DFT results

amorphous InGaZnO₄, O atom (bonded to 1 Ga and 2 Zn; to 2 Ga and 2 Zn without the defect; 2.67 Å from the defect) at an O vacancy (charge +2; the missing O was bonded to 1 In, 2 Ga and 1 Zn; nearest metals In at 2.3 Å, Zn at 2.3 Å, Ga at 2.4 Å, Ga at 2.7 Å and Ga at 2.9 Å) | DFT (r2SCAN) (remark: such values missed their lab check; a learned potential made the glass; includes a lasting rearrangement of the glass) | C_Q (e²qQ/h) of ¹⁷O: -3.02 MHz | asymmetry parameter η of the electric field gradient tensor: 0.35